First-principles data

Q: What does r2SCAN give for TiCrC2 (space group R3m)?
A: The density of states N(E) averaged over approximately E<sub>F</sub> ± 0.2 eV is 0.070 states/eV per atom.

Task: estimate the N12 result for AgZn<sub>3</sub> intermetallic (space group #139) (in the unit cell of PdZn<sub>3</sub>) (remark: doubtful).
Answer: mean Fermi velocity ⟨v<sub>F</sub>⟩ 11.19 10⁵ m/s

Q: What does PBEsol give for Al1 B1 S4 Zn1 (space group #82) (remark: without LO-TO splitting)?
A: The highest optical phonon frequency at Γ is 662 1/cm.

Task: estimate the PBEsol result for Mo<sub>3</sub>Al<sub>5</sub> intermetallic (space group #42) (remark: doubtful: it relaxed to a cell whose proportions differ from the given one's by over 8%).
Answer: atomic volume 15.2 Å3/atom

Q: What does r2SCAN give for Ge1 O8 Sr1 Ta2 (space group #12)?
A: The atomic volume is 15.0 Å3/atom.

Q: What does PBEsol give for orthorhombic B19 nitinol (remark: doubtful: it relaxed to a cell whose proportions differ from the given one's by over 8%)?
A: The frequency of the lowest Γ-point optical mode (negative values denote imaginary frequencies) is 114.3 1/cm.

Q: What does PBEsol give for Hf2Ta3VC4 (space group C2) (remark: doubtful: it relaxed to a cell whose proportions differ from the given one's by over 8%)?
A: The polycrystalline longitudinal sound velocity is 5.709 km/s, the polycrystalline transverse sound velocity is 3.360 km/s and the θ<sub>D</sub> from elastic constants is 470.4 K.

Q: What does LDA give for Ba<sub>3</sub>CoO<sub>6</sub> (barium cobalt oxide) (space group #12) (remark: doubtful: it includes the strain energy of another functional's geometry)?
A: The E<sub>f</sub> is -2.31 eV atom⁻¹.